Calculated properties

DFT (PBEsol) gives AuBa₂N (#160) an energy of formation of -0.55 eV per atom.

Stillinger-Weber (force field) predicts that ordered ZnS₀.₂₅Te₀.₇₅ (#156) has a lowest optical phonon at the zone centre (negative if imaginary) of 45.07 cm⁻¹.